Simulation summary

MnZrSe3 in P-31c; r2SCAN+rVV10; largest atomic magnetic moment: 4.33 Bohr magnetons; saturation magnetization: 0.00 T; ferromagnetic stabilization energy relative to the lowest competing magnetic order: -75 meV per magnetic atom
tetragonal Co₃In in P4/nmm, no. 129; r²SCAN; largest atomic magnetic moment: 1.95 Bohr magnetons; magnitude of the spin polarization at the Fermi level: 41 %
monoclinic Ni₂In₂O₅ in C2/c, no. 15; r2SCAN+U; largest atomic magnetic moment: 1.67 Bohr magnetons; saturation magnetization: 0.00 T; ferromagnetic stabilization energy relative to the lowest competing magnetic order: -42 meV per magnetic atom
monoclinic MnSn(PO₄)₂ in P2₁/m, no. 11; r2SCAN+U; largest atomic magnetic moment: 4.17 Bohr magnetons; saturation magnetization: 0.00 T; ferromagnetic stabilization energy relative to the lowest competing magnetic order: -3 meV per magnetic atom
tetragonal LiV₂MoRh₄Sb₄ in P4̄2m, no. 111; r²SCAN; largest atomic magnetic moment: 1.31 Bohr magnetons; saturation magnetization: 0.00 T; magnitude of the spin polarization at the Fermi level: 0.00 %; ferromagnetic stabilization energy relative to the lowest competing magnetic order: -40 meV per magnetic atom
trigonal SrNb in P3̄m1, no. 164; r²SCAN (remark: the magnetic order is undecided); largest atomic magnetic moment: 0.28 Bohr magnetons; saturation magnetization: 0.00 T; magnitude of the spin polarization at the Fermi level: 10 %
FeScSb2O6 in P1; r2SCAN+U+rVV10; largest atomic magnetic moment: 3.92 Bohr magnetons; saturation magnetization: 0.14 T; ferromagnetic stabilization energy relative to the lowest competing magnetic order: -116 meV per magnetic atom
monoclinic CoPd₄B in C2/m, no. 12; r²SCAN; largest atomic magnetic moment: 1.65 Bohr magnetons; saturation magnetization: 0.00 T; magnitude of the spin polarization at the Fermi level: 0.00 %; ferromagnetic stabilization energy relative to the lowest competing magnetic order: -5 meV per magnetic atom
Mg2Nb2VO8 in C2/c; r2SCAN+U; largest atomic magnetic moment: 2.16 Bohr magnetons; saturation magnetization: 0.00 T; ferromagnetic stabilization energy relative to the lowest competing magnetic order: -44 meV per magnetic atom
tetragonal LaFeAl in P4/nmm, no. 129; r2SCAN+rVV10; largest atomic magnetic moment: 2.55 Bohr magnetons; saturation magnetization: 0.00 T; magnitude of the spin polarization at the Fermi level: 0.00 %; ferromagnetic stabilization energy relative to the lowest competing magnetic order: -103 meV per magnetic atom
trigonal NaFeSe₂ in P3m1, no. 156; r²SCAN; largest atomic magnetic moment: 3.44 Bohr magnetons; saturation magnetization: 0.00 T; ferromagnetic stabilization energy relative to the lowest competing magnetic order: -205 meV per magnetic atom
rhombohedral Y₂FeMoO₆ in R3, no. 146; r2SCAN+U; largest atomic magnetic moment: 3.94 Bohr magnetons; saturation magnetization: 0.19 T; ferromagnetic stabilization energy relative to the lowest competing magnetic order: -139 meV per magnetic atom
rhombohedral Mn₅AgGe₄ in R3̄, no. 148; r²SCAN (remark: the magnetic order is undecided); largest atomic magnetic moment: 3.48 Bohr magnetons; saturation magnetization: 1.18 T; magnitude of the spin polarization at the Fermi level: 15 %; ferromagnetic stabilization energy relative to the lowest competing magnetic order: 1 meV per magnetic atom
trigonal Li₄MnTe₃ in P3̄m1, no. 164; HSE06+D3; largest atomic magnetic moment: 4.43 Bohr magnetons; saturation magnetization: 0.00 T; ferromagnetic stabilization energy relative to the lowest competing magnetic order: -55 meV per magnetic atom
orthorhombic Mn₂N₃ in Pbca, no. 61; r²SCAN; largest atomic magnetic moment: 1.56 Bohr magnetons; saturation magnetization: 0.00 T; magnitude of the spin polarization at the Fermi level: 0.00 %; ferromagnetic stabilization energy relative to the lowest competing magnetic order: -10.6 meV per magnetic atom
trigonal Cr₂WSe₅ in P3̄, no. 147; r2SCAN+rVV10 (remark: the magnetic order is undecided); largest atomic magnetic moment: 3.05 Bohr magnetons; saturation magnetization: 0.42 T; magnitude of the spin polarization at the Fermi level: 70 %; ferromagnetic stabilization energy relative to the lowest competing magnetic order: 0.0 meV per magnetic atom